According to DFT-r2SCAN, an O atom (bonded to 1 In, 2 Ga and 1 Zn at 1.88 to 2.61 Å) in InGaZnO4 (amorphous, low density, 4.75 g/cm³) (no defects, quench #4) (remark: such values missed their lab check; a learned potential made the glass) has a ¹⁷O quadrupole coupling constant (C_Q) of 2.57 MHz and a quadrupolar asymmetry of 0.65.